DFT results

- 4H-SiC (P63mc), Mg on Si's site next to Si on C's site, 4H polytype, charge +1, spin 1/2, on the hexagonal site of Si and the quasi-cubic site of C, about Cs symmetry, nucleus: Si with 3 Si at 2.30 to 2.47 Å, 2 C at 2.31 to 2.33 Å and 1 Mg at 2.46 Å, part of the defect and with the most spin: r²SCAN on HSE06 geometries (remark: this charge is never the stable one; the isotropic part lacks core polarization) ²⁹Si a_iso 30.9 MHz, axial spin-dipolar term b of the ²⁹Si A-tensor (A∥ = a_iso + 2b) -22.0 MHz
- silicon (Si), Crᵢ–Zn_Si pair, charge 0, spin 2, about Cs symmetry, nucleus: Si with 3 Si at 2.34 to 2.38 Å, 1 Zn at 2.43 Å and 1 Cr at 2.70 Å, 2.7 Å from the atom with the most spin: PBEsol on HSE06 geometries (remark: the isotropic part lacks core polarization) ²⁹Si a_iso 2.15 MHz, axial spin-dipolar term b of the ²⁹Si A-tensor (A∥ = a_iso + 2b) -2.62 MHz